compound	case	method	remark	result
amorphous InGaZnO4 (a-InGaZnO4)	O atom (bonded to 1 In, 1 Ga and 1 Zn; 3.84 Å from the defect) at interstitial H (charge -1; as H on metal; nearest metals In at 1.8 Å, Zn at 2.0 Å, In at 2.2 Å, In at 2.7 Å and Zn at 2.8 Å)	LAK on r2SCAN geometries	such values missed their lab check; a learned potential made the glass; usually not the lowest form at this charge	¹⁷O quadrupole coupling constant (C_Q) 4.47 MHz
amorphous ternary oxide containing indium and gallium in a mole ratio of 1 to 2	O atom (bonded to 2 In and 2 Ga at 1.96 to 2.26 Å), no defects, quench #1	LAK on r2SCAN geometries	such values missed their lab check; a learned potential made the glass	¹⁷O quadrupole coupling constant (C_Q) 1.16 MHz
amorphous oxide with a metal composition of In:Ga:Zn = 2:2:1	O atom (bonded to 1 In, 2 Ga and 1 Zn; 2.84 Å from the defect) at interstitial H (charge +1; as a hydroxyl; nearest metals Zn at 2.4 Å, In at 2.4 Å, Zn at 2.6 Å, Ga at 2.7 Å and Zn at 2.9 Å)	LAK on r2SCAN geometries	such values missed their lab check; a learned potential made the glass	¹⁷O quadrupole coupling constant (C_Q) 2.57 MHz
amorphous In-Ga-Zn oxide (In:Ga:Zn = 3:1:2)	O atom (bonded to 1 In and 3 Zn; 3.60 Å from the defect) at an O vacancy holding one H (charge -1; as H on metal; the missing O was bonded to 2 In and 1 Ga; nearest metals In at 2.0 Å, In at 2.3 Å, Ga at 2.4 Å, Ga at 3.0 Å and Zn at 3.5 Å)	DFT-r2SCAN	such values missed their lab check; a learned potential made the glass; metals trap two of the electrons, and in HSE06 such forms are almost never as stable as charge +1	¹⁷O quadrupole coupling constant (C_Q) 3.03 MHz; EFG tensor asymmetry 0.59
amorphous ternary oxide containing indium and zinc in a mole ratio of 2 to 1	O atom (bonded to 4 In and 1 Zn; to 3 In and 1 Zn without the defect; 2.90 Å from the defect) at an O vacancy holding one H (charge -1; as H on metal; the missing O was bonded to 3 In and 1 Zn; nearest metals Zn at 1.8 Å, In at 1.8 Å, In at 2.2 Å, Zn at 2.9 Å and In at 3.2 Å)	HSE06 on r2SCAN geometries	such values missed their lab check; a learned potential made the glass; it may ionize in a larger cell; metals trap two of the electrons, and in HSE06 such forms are almost never as stable as charge +1	¹⁷O quadrupole coupling constant (C_Q) -1.99 MHz
amorphous oxide with a metal composition of In:Ga:Zn = 10:1:1	O atom (bonded to 4 In; 3.42 Å from the defect) at an O vacancy holding two H (charge 0; as two H on metals; the missing O was bonded to 3 In and 1 Zn; nearest metals In at 2.1 Å, In at 2.2 Å, Zn at 2.3 Å, In at 3.1 Å and In at 3.2 Å)	HSE06 on r2SCAN geometries	such values missed their lab check; a learned potential made the glass	¹⁷O quadrupole coupling constant (C_Q) -2.27 MHz
amorphous In-Ga-Zn oxide (In:Ga:Zn = 2:1:3)	O atom (bonded to 1 Ga and 3 Zn; 3.13 Å from the defect) at interstitial H (charge -1; as a hydroxyl; nearest metals Ga at 2.4 Å, Zn at 2.5 Å, Zn at 2.5 Å, In at 2.5 Å and Zn at 2.6 Å)	DFT-r2SCAN	such values missed their lab check; a learned potential made the glass; it may ionize in a larger cell; metals trap two of the electrons, and in HSE06 such forms are almost never as stable as charge +1; includes a lasting rearrangement of the glass	¹⁷O quadrupole coupling constant (C_Q) -1.83 MHz; EFG tensor asymmetry 0.32
amorphous Ga2O3 (a-Ga2O3)	O atom (bonded to 3 Ga; 2.67 Å from the defect) at an O vacancy holding two H (charge 0; as two H on metals; the missing O was bonded to 3 Ga; nearest metals Ga at 1.6 Å, Ga at 1.8 Å, Ga at 2.7 Å, Ga at 2.8 Å and Ga at 3.4 Å)	LAK on r2SCAN geometries	such values missed their lab check; a learned potential made the glass	¹⁷O quadrupole coupling constant (C_Q) 4.31 MHz
amorphous oxide with a metal composition of In:Ga:Zn = 1:1:4	O atom (bonded to 1 In, 1 Ga and 1 Zn; 3.27 Å from the defect) at interstitial H (charge +1; as a hydroxyl; nearest metals Zn at 2.3 Å, Ga at 2.4 Å, Ga at 2.7 Å, Zn at 2.8 Å and Zn at 3.2 Å)	DFT-r2SCAN	such values missed their lab check; a learned potential made the glass; includes a lasting rearrangement of the glass	¹⁷O quadrupole coupling constant (C_Q) 5.60 MHz; EFG tensor asymmetry 0.09
amorphous ternary oxide containing indium and zinc in a mole ratio of 1 to 3	O atom (bonded to 1 In and 3 Zn at 1.95 to 2.14 Å), no defects, quench #2	DFT-r2SCAN	such values missed their lab check; a learned potential made the glass; the sign means little, as η is near 1	¹⁷O quadrupole coupling constant (C_Q) -2.01 MHz; EFG tensor asymmetry 0.92
amorphous oxide with a metal composition of In:Ga:Zn = 2:1:1	O atom (bonded to 2 In and 2 Zn; 3.52 Å from the defect) at an O vacancy (charge +2; the missing O was bonded to 1 In, 1 Ga and 2 Zn; nearest metals Zn at 1.9 Å, In at 2.4 Å, Zn at 2.8 Å, Ga at 2.8 Å and Ga at 3.6 Å)	LAK on r2SCAN geometries	such values missed their lab check; a learned potential made the glass; includes a lasting rearrangement of the glass	¹⁷O quadrupole coupling constant (C_Q) 1.65 MHz
amorphous oxide with a metal composition of In:Ga:Zn = 1:2:1	O atom (bonded to 2 Ga and 1 Zn; 2.77 Å from the defect) at an O vacancy (charge 0; the missing O was bonded to 1 In, 2 Ga and 1 Zn; nearest metals Ga at 1.6 Å, In at 1.6 Å, Zn at 1.9 Å, Ga at 3.2 Å and Ga at 3.2 Å)	HSE06 on r2SCAN geometries	such values missed their lab check; a learned potential made the glass; includes a lasting rearrangement of the glass	¹⁷O quadrupole coupling constant (C_Q) 5.23 MHz
amorphous In-Ga-Zn oxide (In:Ga:Zn = 3:1:1)	O atom (bonded to 4 In; 3.00 Å from the defect) at interstitial H (charge -1; as a hydroxyl; nearest metals In at 2.4 Å, In at 2.5 Å, In at 2.9 Å, Ga at 2.9 Å and Ga at 3.3 Å)	HSE06 on r2SCAN geometries	such values missed their lab check; a learned potential made the glass; metals trap two of the electrons, and in HSE06 such forms are almost never as stable as charge +1	¹⁷O quadrupole coupling constant (C_Q) 4.35 MHz